Computed values

With DFT-PBEsol, we obtain for Li2IrGa (F-43m) (remark: without LO-TO splitting) a highest zone-center phonon of 447 cm⁻¹.
With DFT-PBEsol, we obtain for tetragonal ZrSiO (P4/nmm, No. 129) (remark: without LO-TO splitting) a highest zone-center phonon of 514 cm⁻¹.